Calculated properties

zinc-blende BN, complex formed by a substitutional Be impurity at the B site and a substitutional Be impurity at the B site, charge -1, spin 1/2, about C2v symmetry, nucleus: B with 4 N at 1.55 to 1.58 Å, 3.96 Å from the atom with the most spin, mean of 2 alike by DFT-HSE06 (remark: in a test radical the isotropic part was over 25% off the all-electron value) → ¹¹B Fermi contact term A_iso -1.38 MHz, axial part b of the boron-11 hyperfine tensor (where A∥ = a + 2b) 1.57 MHz